We ran hybrid DFT (HSE06) on the F interstitial adjacent to a B-for-Ga substitution in hexagonal GaN (charge 0, spin 1/2, about Cs symmetry, nucleus: Ga with 4 N at 1.94 to 1.96 Å, 2.97 Å from the atom with the most spin, mean of 2 alike) (remark: the isotropic part lacks core polarization) and found that its isotropic ⁶⁹Ga hyperfine coupling a is -3.62 MHz and its axial ⁶⁹Ga hyperfine coupling b (A∥ = a + 2b) is 0.58 MHz.
When Ca on Ga's site next to Si on Ga's site in β-Ga2O3 [C2/m] (charge +1, spin 1/2, on the Ga site with 4 O at a mean 1.84 Å and the Ga site with 6 O at a mean 2.00 Å, about C1 symmetry, nucleus: Ga with 4 O at 1.83 to 1.87 Å, 4.28 Å from the atom with the most spin) is calculated with DD-PBE0 on HSE06 geometries (remark: the isotropic part lacks core polarization), the isotropic ⁶⁹Ga hyperfine coupling a is -5.74 MHz and the axial ⁶⁹Ga hyperfine coupling b (A∥ = a + 2b) is 1.32 MHz.